First-principles data

Compound  Space group  Theory  Mean density of states in a window of roughly ±0.2 eV centred on EF [states/eV per atom]
MgYCu₄  F4̄3m, cubic  PBEsol+SOC  0.452